Simulation summary

With TASK, we obtain for a Si vacancy with added 2 H near the interface of SiO2 on Si(001) (model 3) (3.4 Å into the Si from interface 1) (remark: one site in one model; shallow levels aren't counted) an equilibrium trap charge state with EF at Ev of Si of 0.00 e and a charge state of lowest formation energy at the Si conduction band minimum of -1 e. Calculations on interstitial H near the interfaces of HfO2 over SiO2 on Si(001) (0.2 Å into the amorphous SiO2 from interface 1, the upper (001) face of Si against SiO2, bonded to 2 Si at charge +1, bonded to 1 Si at charge -1) with hybrid DFT (HSE06) (remark: one site in one model; shallow levels aren't counted; its depth differs with its charge) yield an equilibrium trap charge state with EF at Ev of Si of 1 e and a charge state of lowest formation energy at the Si conduction band minimum of -1 e.